Calculated properties

## In3Zr (I4/mmm, No. 139)
r²SCAN results
formation enthalpy: -0.34 eV per atom

## InZnAsSe (R3m, No. 160), shells: As 4p Se 4p
PBEsol-1/2 on As 4p and Se 4p results
Eg (PBEsol-1/2, As 4p and Se 4p): 1.4 eV

## CrTmB4 (Pbam, No. 55)
r²SCAN results
volume: 9.6 Å3/atom

## V4MgO10 (P-1, No. 2)
r²SCAN+U results
mass per unit volume: 3.54 g/cm³
energy relative to competing phases: 20 meV atom⁻¹